Calculated properties

Q: What does RPBE//rev-vdW-DF2 give for Ti(N(CH3)2)2(CH3)Cl adsorbed on Al-terminated Al3Ti(110) (remark: the same calculation in rev-vdW-DF2 missed its lab check)?
A: The formation energy referenced to solid Ti and gas-phase CH₄, NH₃, HCl and H₂ is 3.09 eV.

Q: What does LDA on r2SCAN+rVV10 geometries give for H⁺ attached to O at the 180° (100) DW in polar o-phase ZrO₂ (Pca2_1) (with the tetragonal pattern reversed and the polar layers in register, charge +1, defect at (0.25, 0.75, 0.25) of the non-polar parent's cell, 3-fold O site, one defect per 51 Å² of wall, wall moving with oxygen crossing the cation plane) (remark: not checked against measurements)?
A: The Eb of the pristine domain wall (same wall area) is 0.103 eV.

Task: estimate the B3LYP-D4/C-PCM with no outer waters result for [MoO₃(C₂H₃NO₂)]²⁻(aq) (distorted trigonal bipyramidal, singlet, ligand bound by 1 O on N and 1 carbonyl O; ligand, in any protonation state: acetohydroxamate).
Answer: highest normal-mode frequency (harmonic) 3148 cm-1

Q: What does rev-vdW-DF2 give for Ti(NH₂)I₂(a) → Ti(NH₂)I(a) + I(a) on TiN(100)-N/Ti (remark: this method missed its lab check; the top lies below the separated reactants or products)?
A: The activation energy from the adsorbed reactant is 0.56 eV.

Q: What does DFT (r2SCAN) give for an O atom (bonded to 3 In; to 3 In and 1 Ga without the defect; 2.72 Å from the defect) at an O vacancy holding one H (charge +1; as H on metal; the missing O was bonded to 1 In and 2 Ga; nearest metals Ga at 1.8 Å, In at 2.3 Å, Ga at 2.7 Å, In at 3.6 Å and In at 3.6 Å) in amorphous In-Ga-Zn oxide (In:Ga:Zn = 4:1:1) (remark: such values missed their lab check; a learned potential made the glass; the sign means little, as η is near 1)?
A: The C_Q (e²qQ/h) of ¹⁷O is 3.20 MHz and the asymmetry parameter η of the electric field gradient tensor is 0.92.

Task: estimate the LAK on r2SCAN geometries result for 4H-SiC:Te (P63mc, 1.56% of Si sites, [Te] = 7.6×10²⁰ cm⁻³) (neutral dopant in a periodic supercell, hexagonal site with 4 C neighbors, undoped r2SCAN lattice parameters, 3m site symmetry, without SOC) (remark: not checked against measurements; another form is close in energy, and other methods may prefer it; one dopant per cell can't show mixed charge states).
Answer: free carriers per dopant in the host bands 0.00

Q: What does DFT (r2SCAN) give for an O atom (bonded to 2 In and 1 Zn; 3.19 Å from the defect) at interstitial H (charge -1; as H on metal; nearest metals Ga at 1.5 Å, Zn at 2.7 Å, Ga at 2.8 Å, Ga at 3.0 Å and In at 3.0 Å) in a-InGaZnO₄ at a low density of 5.24 g/cm³ (remark: such values missed their lab check; a learned potential made the glass; usually not the lowest form at this charge)?
A: The C_Q (e²qQ/h) of ¹⁷O is 4.66 MHz and the asymmetry parameter η of the electric field gradient tensor is 0.45.

Task: estimate the optB88-vdW//r2SCAN+rVV10 result for the reaction Mo(CO)6 → Mo(CO)5* + CO at a full inhibitor layer of methanethiol (bound by MeSH + OH* → CH3S* + H2O; 4.5 per nm²), less one molecule per cell, on amorphous Al₂O₃ surface bearing 7.2 OH groups per nm² (1.11 nm² supercell) (remark: not checked against measurements; from a constrained structure, not a true saddle; one patch of a glass that a learned potential made; the slab has a lower form).
Answer: ΔETS (vs. separated reactants) 1.55 eV and activation energy Ea referenced to the adsorbed state 2.40 eV

Q: What does r2SCAN on r2SCAN+rVV10 geometries give for a Ta atom (in Cl4Ta; bonded to 4 Cl, and to 2 Ru of the surface) of the adsorbed product of the step TaCl5 → TaCl4* + Cl* on clean (0001) surface of ruthenium (surface concentration Γ = 0.99 nm⁻²) (remark: the product may have lower forms)?
A: The ground-state Bader charge of Ta is 1.91 e, the Bader charge on core-ionised Ta, counting the hole's positive charge is 1.42 e and the adsorbate Bader electron gain in the core-hole state (overstates charge transfer) is 1.26.

Task: estimate the PBEsol ΔSCF on r2SCAN+rVV10 geometries result for a C atom (bonded to 2 H, N and C) of intact adsorbed AlH3(NEtMe2) on low-cristobalite SiO₂ (101) facet terminated by single silanols at 4.9/nm² (surface concentration Γ = 0.61 nm⁻²) (remark: not checked against measurements).
Answer: core-level C 1s binding-energy shift (relative to C bonded to 2 H, N and C in gaseous AlH3(NEtMe2)) -0.45 eV

Q: What does transition-state theory on rev-vdW-DF2//r2SCAN+rVV10 give for the reaction [C2H5O]* + Hf(OtBu)4 → OtBu* + [C2H5O]Hf(OtBu)3 (Hf(OtBu)4 = tetrakis(tert-butoxo)hafnium) at a full inhibitor layer of ethanol (bound by EtOH + OH* → C2H5O* + H2O; 5.9 per nm²) on amorphous HfO2 with 6.7 OH per nm² (1.19 nm² cell, gas at 10 Pa) (remark: not checked against measurements; crowded by its periodic images; from a constrained structure, not a true saddle; one patch of a glass that a learned potential made; the constraint may raise the top; with estimated vibrations)?
A: The kB T² d ln k/dT for the reaction from the adsorbed state at 250 °C is 3.05 eV and the decadic logarithm of the rate coefficient in s⁻¹ for reaction out of the adsorbed state at 250 °C is -20.6.

Task: estimate the DFT (LDA) result for wurtzite GaN with Sc on 12.5% of the cation sites (stress-free, one quasi-random Ga42Sc6N48 cell, single domain) (remark: the same calculation in r2SCAN+rVV10 missed its lab check).
Answer: piezoelectric strain coefficient d33 4.9 pm/V, piezoelectric strain coefficient d31 -2.3 pm/V, piezoelectric strain coefficient d15 -3.6 pm/V and effective thin-film piezoelectric constant d33,f, clamped in plane, along c 3.33 pm/V

Q: What does transition-state theory on rev-vdW-DF2//r2SCAN+rVV10 give for the reaction [C8H17S]* + Mo(CO)6 → [C8H17S]Mo(CO)5* + CO at a full inhibitor layer of 1-octanethiol (bound by OctSH → C8H17S* + ½ H2; 5.9 per nm²) on bare molybdenum(110) (surface cell area 1.54 nm², p = 10 Pa) (remark: not checked against measurements; a higher saddle may lie on the way; from a constrained structure, not a true saddle; the top may be a constrained point on the way into the layer; with estimated vibrations)?
A: The kB T² d ln k/dT for the reaction from the adsorbed state at 250 °C is 3.39 eV, the decadic logarithm of the rate coefficient in s⁻¹ for reaction out of the adsorbed state at 250 °C is -23.6 and the log10 of the reaction probability at 250 °C is -38.2.

Q: What does ωB97X-D3(BJ) give for the ligand-exchange pathway from SiCl₄ + SiH₃N(CH₃)₂ to SiCl₃N(CH₃)₂ + SiH₃Cl in the gas phase?
A: The newly formed Si–N bond distance in product 1 is 1.68 Å, the Si-N Mayer BO (bond formed, product 1) is 1.27, the q_Hirshfeld(Si) in product 1 is 0.38 e, the length of the newly formed Si–Cl bond in the second product is 2.05 Å, the Mayer bond order of the new Si-Cl bond in the second product is 1.13 and the q_Hirshfeld(Si) in product 2 is 0.34 e.

Q: What does DFT (r2SCAN) give for the deformation-type intrinsic stacking fault (I2) on (0001) in hexagonal AlN [#186] (n-type, carrier concentration 10×10²⁰ cm⁻³)?
A: The normal displacement across the fault (positive for expansion) is 0.005 Å.

Task: estimate the LAK on r2SCAN geometries result for a Zn atom (bonded to 3 O; to 4 O without the defect; 2.62 Å from the defect) at an O vacancy (charge +2; the missing O was bonded to 4 Zn; nearest metals Zn at 2.1 Å, Zn at 2.5 Å, Zn at 2.6 Å, Zn at 2.7 Å and Zn at 3.7 Å) in amorphous In-Zn oxide (In:Zn = 1:5) (remark: such values missed their lab check; a learned potential made the glass; includes a lasting rearrangement of the glass).
Answer: ⁶⁷Zn NQCC (C_Q) 47.1 MHz

Q: What does PBEsol on HSE06 geometries give for Ti at an interstitial site (Tiᵢ) in beta-Si₃N₄ [#176] (charge +1, spin 3/2, about S6 symmetry, nucleus: N with 3 Si at 1.71 to 1.73 Å, 4.46 Å from the atom with the most spin, mean of 6 alike)?
A: The ¹⁴N Fermi contact hyperfine constant is 0.60 MHz, the b(¹⁴N) in A∥ = a + 2b is 0.10 MHz, the quadrupolar coupling constant CQ for nitrogen-14 is -2.21 MHz and the net spin within the atom's Voronoi cell is 0.003 electrons.

Q: What does rev-vdW-DF2//r2SCAN+rVV10 give for the reaction Ge2H6(g) → GeH3* + GeH3* (dissociative adsorption; the two halves go to facing atoms of two dimer rows) at whichever two nearby dimer atoms give the lowest path (bare Si and bare Si) on clean Si(001)-(2×1) under +3.0% biaxial strain (2.51 nm² surface cell) (remark: not checked against measurements)?
A: The E_ads before reaction (negative = bound) is -0.67 eV and the best-site reaction energy, separated reactants to product (best of the sites found) is -2.42 eV.

Task: estimate the rev-vdW-DF2 result for the conversion of Al(iPr2AMD)I2* to AlI₂* and iPr2AMD* on CoAl(110) with both Al and Co in the terminating layer (iPr-amd: N,N'-diisopropylacetamidinate) (remark: this method missed its lab check; an adsorbate has partly split; only an estimate, as no saddle converged; further bonds break past the saddle).
Answer: activation energy from the adsorbed reactant 3.51 eV

Q: What does harmonic transition-state theory on rev-vdW-DF2 give for the surface dissociation step O₂(ad) → 2 O(ad) on rhodium(111) with a pre-existing oxygen coverage of 9.9 atoms per nm² (surface cell area 1.01 nm²) (remark: this method missed its lab check on clean surfaces' barriers; the layer rearranges into a higher form than its reference, and a lower one may exist; the search may have missed a lower arrangement of the layer; any barrier to entering the layer is left out)?
A: The log10 of the reactive sticking coefficient at 300 °C, neglecting site blocking by the layer is -5.7.

Q: What does RPBE ΔSCF on r2SCAN+rVV10 geometries give for a surface Ti atom (bonded to H and 8 Si; level with the adsorbate-free surface's top heavy atom) beside intact adsorbed AlEt3 on clean C54-TiSi₂(001) slab (surface concentration Γ = 0.64 nm⁻²) (remark: its lab check passed, but had no case like this; the thin slab distorts; the surface is metastable, as it has a lower form; its calibration, in a metal, may not carry over)?
A: The binding energy Eb of the titanium 2p3/2 level with respect to the Fermi energy after calibration to one experimental line is 453.85 eV.

Task: estimate the ωB97M-V//ωB97X-D3(BJ) result for gaseous PdOF (name: fluorooxopalladium) (remark: the doublet is spin-contaminated, so the true gap may differ much).
Answer: electronic energy of the doublet relative to the quartet 0.33 eV

Task: estimate the PBEsol ΔSCF on r2SCAN+rVV10 geometries result for a surface Ge atom (bonded to 4 Ge; 2.9 Å below the surface's top heavy atom; one of 9 alike) of chlorine-passivated Ge(111) surface with one Cl per outermost Ge atom (remark: a 3p hole stands in for the 3d one).
Answer: Ge 3d5/2 XPS binding energy on the vacuum scale with single-line experimental calibration 35.32 eV and XPS chemical shift of Ge 3d5/2 from the substrate component -0.08 eV

Q: What does LAK on r2SCAN geometries give for an In atom (bonded to 6 O; 3.82 Å from the defect) at an O vacancy holding one H (charge +1; as H on metal; the missing O was bonded to 3 In; nearest metals In at 2.1 Å, In at 2.1 Å, In at 2.1 Å, Ga at 3.5 Å and In at 3.8 Å) in amorphous mixed oxide of indium, gallium and zinc in the atomic proportions 3:1:1 (remark: such values missed their lab check, which had only other elements; a learned potential made the glass; the sign means little, as η is near 1)?
A: The quadrupole coupling constant C_Q of ¹¹⁵In is 160 MHz.